Calculations on S incorporated on the O sublattice in baddeleyite-type HfO2 (charge +3, spin 1/2, on the O site with 3 Hf at a mean 2.08 Å, about C1 symmetry, nucleus: Hf with 7 O at 2.09 to 2.25 Å and 1 S at 2.61 Å, 2.61 Å from the atom with the most spin) with PBEsol on HSE06 geometries (remark: this charge is never the stable one; the isotropic part lacks core polarization) yield a Hf-177 isotropic HFCC of -7.74 MHz and a ¹⁷⁷Hf dipolar HFC A_dip (A∥ = A_iso + 2A_dip) of 0.47 MHz.